DFT results

| formula | symmetry | case | method | remark | result |
|---|---|---|---|---|---|
| Cu₃CoSc₄(1 1 0) surface | P4/mmm | 8.9 Å thick layer | GGA-PBEsol | - | E_surf 1.43 J m⁻² |
| ZnIrBa₂O₆ | Fm3̄m | F on the O site (F_O), 1/18 substitution | HSE | not the ground state; doubtful: the run may have ended in a false, metastable or unconverged electronic or spin state | computed maximum bandgap in the neighbourhood of the Fermi energy 1.097 eV; computed E_gap (HOMO-LUMO) 0.000 eV |